DFT results

| Compound | Space group | System | Functional | Result |
|---|---|---|---|---|
| Bi2Pt | I4/mmm, No. 139 | neutral Bi monovacancy, 27-site supercell, μ_Bi at the Bi-rich limit | PET-OMat-S (machine-learned potential) | energy of formation 0.1 eV |
| TaVSe8 | P422 | - | PET-OMat-S (machine-learned potential) | cell volume per atom 22 Å³/atom |
| Ga12SSe2Te9 | P31m, No. 157 | - | PBE+D3(BJ) | formation enthalpy -0.4 eV per atom |
| GeSn | P63/mmc, No. 194 | (10-10) slab, 10.0 Å thick film | DFT-PBEsol | average nearest-neighbor distance 2.790 Å; distance between the top and bottom atomic planes of the slab 7.258 Å; minimum nearest-neighbour distance 2.701 Å |
| Ta2Ti | P-3m1, No. 164 | (0001) slab, 11.3 Å thick film | vdW-DF2 | density of states within about 0.2 eV of the Fermi energy 1.541 states/eV per atom |
| Al3SiSnY2 | Cm, No. 8 | Sb substitutional on Sn, on 1 of 4 sublattice sites | SevenNet-0 (machine-learned potential) | substitution energy E_sub -0.2 eV |
| anti-Th3P4-type Bi3La4 | - | Y substitutional on La, on 1 of 16 sublattice sites | DFT-PBE | length of lattice vector a 9.857 Å; doped-site bond distance d_avg, averaged over the 9 nearest neighbours 3.505 Å; lattice volume change on a per-atom basis -0.915 % |
| Na2ZnHfO4 | C2/m | (010) surface, 7.8 Å film | DFT-r2SCAN | EA 2.2 eV |